{"compound": "hexagonal SrNiO3", "space_group": "P6322", "system": "ISPIN = 1", "method": "r2SCAN", "formation energy per atom [eV per atom]": -1.88}